Calculated properties

MgCoFe4O8 (space group R3m)
functional: r²SCAN+U and HSE06
maximum squared thickness-shear coupling factor: 0.2 %
maximum e31,f of a clamped film: 0.21 C/m²
largest piezoelectric energy harvesting (PEH) figure of merit: 0.32 GPa

Y4Zr3O12 (space group P1)
functional: r²SCAN
maximum squared thickness-shear coupling factor: 1.7 %
maximum e31,f of a clamped film: 0.73 C/m²
largest piezoelectric energy harvesting (PEH) figure of merit: 2.6 GPa

ordered GaAs0.875P0.125 (space group F-43m)
functional: r²SCAN
maximum squared thickness-shear coupling factor: 0.7 %
maximum e31,f of a clamped film: 0.23 C/m²
largest piezoelectric energy harvesting (PEH) figure of merit: 0.5 GPa

CdAl4As4S (space group R3m)
functional: r²SCAN
maximum squared thickness-shear coupling factor: 0.0 %
maximum e31,f of a clamped film: 0.07 C/m²
largest piezoelectric energy harvesting (PEH) figure of merit: 0.1 GPa

MgZnSnF6 (space group P312)
functional: r²SCAN
maximum squared thickness-shear coupling factor: 4.1 %
maximum e31,f of a clamped film: 0.69 C/m²
largest piezoelectric energy harvesting (PEH) figure of merit: 2.5 GPa

Zr3Ni4Bi4 (space group I-42m)
functional: r²SCAN
maximum squared thickness-shear coupling factor: 0.2 %
maximum e31,f of a clamped film: 0.18 C/m²
largest piezoelectric energy harvesting (PEH) figure of merit: 0.15 GPa

Ag5PS4Cl2 (space group Amm2)
functional: r²SCAN
maximum squared thickness-shear coupling factor: 16.2 %
maximum e31,f of a clamped film: 0.51 C/m²
largest piezoelectric energy harvesting (PEH) figure of merit: 2.8 GPa

Ag4HgGe2S7 (space group Cc)
functional: r²SCAN
maximum squared thickness-shear coupling factor: 12.6 %
maximum e31,f of a clamped film: 0.79 C/m²
largest piezoelectric energy harvesting (PEH) figure of merit: 5.0 GPa

Li2AgSb (space group F-43m)
functional: r²SCAN
maximum squared thickness-shear coupling factor: 0.0 %
maximum e31,f of a clamped film: 0.04 C/m²
largest piezoelectric energy harvesting (PEH) figure of merit: 0.01 GPa

Cu3TaTeS3 (space group R3m)
functional: r²SCAN
maximum squared thickness-shear coupling factor: 1.2 %
maximum e31,f of a clamped film: 0.16 C/m²
largest piezoelectric energy harvesting (PEH) figure of merit: 0.44 GPa

ordered BeSe0.5S0.5 (space group I-42d)
functional: r²SCAN
maximum squared thickness-shear coupling factor: 1.3 %
maximum e31,f of a clamped film: 0.25 C/m²
largest piezoelectric energy harvesting (PEH) figure of merit: 1.0 GPa

beta-MoSi2 (space group P6_222)
functional: r²SCAN
maximum squared thickness-shear coupling factor: 0.1 %
maximum e31,f of a clamped film: 0.59 C/m²
largest piezoelectric energy harvesting (PEH) figure of merit: 0.7 GPa

Sr2MgHfS5 (space group Cmc2_1)
functional: r²SCAN
maximum squared thickness-shear coupling factor: 2.6 %
maximum e31,f of a clamped film: 0.25 C/m²
largest piezoelectric energy harvesting (PEH) figure of merit: 0.46 GPa

Y2AgBiO6 (space group R3)
functional: r²SCAN
maximum squared thickness-shear coupling factor: 3.0 %
maximum e31,f of a clamped film: 0.61 C/m²
largest piezoelectric energy harvesting (PEH) figure of merit: 2.9 GPa

ordered ZnTe0.2Se0.8 (space group I-4m2)
functional: r²SCAN
maximum squared thickness-shear coupling factor: 0.0 %
maximum e31,f of a clamped film: 0.04 C/m²
largest piezoelectric energy harvesting (PEH) figure of merit: 0 GPa

ordered In0.25Al0.75BO3 (space group R32)
functional: r²SCAN
maximum squared thickness-shear coupling factor: 1.4 %
maximum e31,f of a clamped film: 0.58 C/m²
largest piezoelectric energy harvesting (PEH) figure of merit: 4.1 GPa

LuFe2O4 (space group Pm)
functional: r²SCAN+U and HSE06
maximum squared thickness-shear coupling factor: 16.2 %
maximum e31,f of a clamped film: 3.19 C/m²
largest piezoelectric energy harvesting (PEH) figure of merit: 24.5 GPa

cubic Hf3N4 (space group I-43d)
functional: r²SCAN
maximum squared thickness-shear coupling factor: 3.0 %
maximum e31,f of a clamped film: 1.32 C/m²
largest piezoelectric energy harvesting (PEH) figure of merit: 4.8 GPa

SrBi2Nb2O9 (space group Cmc21)
functional: r²SCAN
maximum squared thickness-shear coupling factor: 53.8 %
maximum e31,f of a clamped film: 3.67 C/m²
largest piezoelectric energy harvesting (PEH) figure of merit: 16.9 GPa

SiO2 (space group I-42d)
functional: r²SCAN
maximum squared thickness-shear coupling factor: 2.0 %
maximum e31,f of a clamped film: 0.21 C/m²
largest piezoelectric energy harvesting (PEH) figure of merit: 1.2 GPa

MgGa2SnO6 (space group R3)
functional: r²SCAN
maximum squared thickness-shear coupling factor: 5.7 %
maximum e31,f of a clamped film: 0.58 C/m²
largest piezoelectric energy harvesting (PEH) figure of merit: 3.2 GPa

LiNdTi2O6 (space group Pmc2_1)
functional: r²SCAN
maximum squared thickness-shear coupling factor: 39.0 %
maximum e31,f of a clamped film: 2.33 C/m²
largest piezoelectric energy harvesting (PEH) figure of merit: 14.9 GPa

α-Ge3N4
functional: r²SCAN
maximum squared thickness-shear coupling factor: 0.1 %
maximum e31,f of a clamped film: 0.10 C/m²
largest piezoelectric energy harvesting (PEH) figure of merit: 0.1 GPa

ordered GeTe0.5Se0.5 (space group R3m)
functional: r²SCAN+rVV10 and r²SCAN
maximum squared thickness-shear coupling factor: 20.5 %
maximum e31,f of a clamped film: 1.52 C/m²
largest piezoelectric energy harvesting (PEH) figure of merit: 9.6 GPa

CaTi2O2(PO4)2 (space group Fdd2)
functional: r²SCAN
maximum squared thickness-shear coupling factor: 4.3 %
maximum e31,f of a clamped film: 0.62 C/m²
largest piezoelectric energy harvesting (PEH) figure of merit: 1.8 GPa

Cu6TaVTe8 (space group P-4m2)
functional: r²SCAN+rVV10 and r²SCAN
maximum squared thickness-shear coupling factor: 0.6 %
maximum e31,f of a clamped film: 0.12 C/m²
largest piezoelectric energy harvesting (PEH) figure of merit: 0.16 GPa

Sr2InAlO5 (space group Cmc2_1)
functional: r²SCAN
maximum squared thickness-shear coupling factor: 4.1 %
maximum e31,f of a clamped film: 0.40 C/m²
largest piezoelectric energy harvesting (PEH) figure of merit: 1.6 GPa

HgZn2Se3 (space group Cc)
functional: r²SCAN+rVV10 and r²SCAN
maximum squared thickness-shear coupling factor: 1.3 %
maximum e31,f of a clamped film: 0.23 C/m²
largest piezoelectric energy harvesting (PEH) figure of merit: 0.48 GPa

ZnIn2Te4 (space group P-42m)
functional: r²SCAN+rVV10 and r²SCAN
maximum squared thickness-shear coupling factor: 1.0 %
maximum e31,f of a clamped film: 0.17 C/m²
largest piezoelectric energy harvesting (PEH) figure of merit: 0.29 GPa

AgScSe2 (space group P2_12_12_1)
functional: r²SCAN
maximum squared thickness-shear coupling factor: 0.4 %
maximum e31,f of a clamped film: 0.19 C/m²
largest piezoelectric energy harvesting (PEH) figure of merit: 0.18 GPa

BaMnMoO6 (space group P312)
functional: r²SCAN+U and HSE06
maximum squared thickness-shear coupling factor: 0.1 %
maximum e31,f of a clamped film: 0.29 C/m²
largest piezoelectric energy harvesting (PEH) figure of merit: 0.47 GPa

Cu2BeGeS4 (space group I-42m)
functional: r²SCAN
maximum squared thickness-shear coupling factor: 0.1 %
maximum e31,f of a clamped film: 0.07 C/m²
largest piezoelectric energy harvesting (PEH) figure of merit: 0.1 GPa